Calculated properties

Compound & Symmetry & System & Method & Remark & Result \\
\hline
YCuOSe & P4/nmm & - & HSE06 & - & mean atomic volume 16.4 Å³ per atom \\
Mn2FeNi & Pmm2 & at 6 GPa & PBEsol & without LO-TO splitting & top zone-centre optical mode 350 1/cm \\
PtB & C2/m & - & HISS & - & DOS within ~0.4 eV of E$_F$ 0.169 states/eV per atom \\
TiMoHfC$_3$ & P3m1 & - & PET-OMat-S (machine-learned potential) & - & lowest optical phonon frequency at Γ (imaginary shown as negative) 58.89 1/cm \\